First-principles data

crystal, space group, method, mean distance from Ti to its 2 nearest neighbours [Å]
Mg2Sc3TiC2Sn2, "Fmmm, orthorhombic", r²SCAN, 2.122